{"formula": "clean TiN(100)", "case": "reaction RuCpEt(CO)2 → RuC9H10O2* (in which its C bonds to the surface's N; RuCpEt(CO)2 = dicarbonyl(cyclopentadienyl)(ethyl)ruthenium), 1.16 nm² of surface per supercell", "xc": "r2SCAN+rVV10", "length of the C-N bond created by the reaction, measured in the product [angstrom]": 1.39}